First-principles data

4H-SiC [P63mc], vacancy of C next to a vacancy of C, in its lowest form at each charge; DD-r2SCAN (remark: not checked against measurements); lowest principal value of the elastic dipole (positive if it expands the crystal) (charge 0): -24.3 eV; middle principal value of the elastic dipole (positive if it expands the crystal) (charge 0): 4.3 eV; highest principal value of the elastic dipole (positive if it expands the crystal) (charge 0): 11.8 eV
diamond cubic Si [Fd-3m], vacancy of Si next to interstitial H, in its lowest form at each charge; r2SCAN meta-GGA; lowest principal value of the elastic dipole (positive if it expands the crystal) (charge +1, Fermi level at the valence band top): -6.6 eV; middle principal value of the elastic dipole (positive if it expands the crystal) (charge +1, Fermi level at the valence band top): -6.6 eV; highest principal value of the elastic dipole (positive if it expands the crystal) (charge +1, Fermi level at the valence band top): 7.5 eV
wurtzite AlN [P63mc], interstitial Ru, in the lowest form on its migration path; HSE06 hybrid DFT (remark: a rival form or path lies close; not checked against measurements); lowest principal value of the elastic dipole (positive if it expands the crystal) (charge +2, Fermi level at the valence band top): 11.6 eV; middle principal value of the elastic dipole (positive if it expands the crystal) (charge +2, Fermi level at the valence band top): 11.6 eV; highest principal value of the elastic dipole (positive if it expands the crystal) (charge +2, Fermi level at the valence band top): 19.1 eV
monoclinic Ga2O3, beryllium interstitial (Be_i), at the energy minimum of the migration path; HSE06 hybrid DFT (remark: not checked against measurements); lowest principal value of the elastic dipole (positive if it expands the crystal) (charge +2, Fermi level at the valence band top): -1.6 eV; middle principal value of the elastic dipole (positive if it expands the crystal) (charge +2, Fermi level at the valence band top): 3.0 eV; highest principal value of the elastic dipole (positive if it expands the crystal) (charge +2, Fermi level at the valence band top): 9.4 eV
beta-Si3N4 [P63/m], Sc on Si's site, in its lowest form at each charge; HSE06 hybrid DFT (remark: the supercell may bias an open shell's anisotropy; not checked against measurements); lowest principal value of the elastic dipole (positive if it expands the crystal) (charge 0): 15.3 eV; middle principal value of the elastic dipole (positive if it expands the crystal) (charge 0): 19.0 eV; highest principal value of the elastic dipole (positive if it expands the crystal) (charge 0): 24.2 eV
osbornite (TiN), vacancy–oxygen defect pair (V_N–O_N), at the energy minimum of the migration path; r2SCAN meta-GGA (remark: a rival form or path lies close; not checked against measurements); lowest principal value of the elastic dipole (positive if it expands the crystal): 0.2 eV; middle principal value of the elastic dipole (positive if it expands the crystal): 0.4 eV; highest principal value of the elastic dipole (positive if it expands the crystal): 0.4 eV
c-BN, vacancy–phosphorus defect pair (V_N–P_N), at the energy minimum of the migration path; r2SCAN meta-GGA (remark: not checked against measurements); lowest principal value of the elastic dipole (positive if it expands the crystal) (charge +1, Fermi level at the valence band top): 10.2 eV; middle principal value of the elastic dipole (positive if it expands the crystal) (charge +1, Fermi level at the valence band top): 28.4 eV; highest principal value of the elastic dipole (positive if it expands the crystal) (charge +1, Fermi level at the valence band top): 30.2 eV
InGaZnO4 [P2/m], lithium–fluorine defect pair (Li_Zn–F_O), ordered-cation model, ground-state structure for each q; HSE06 hybrid DFT (remark: the supercell may bias an open shell's anisotropy; not checked against measurements); lowest principal value of the elastic dipole (positive if it expands the crystal) (charge +2, Fermi level at the valence band top): 1.5 eV; middle principal value of the elastic dipole (positive if it expands the crystal) (charge +2, Fermi level at the valence band top): 5.3 eV; highest principal value of the elastic dipole (positive if it expands the crystal) (charge +2, Fermi level at the valence band top): 10.4 eV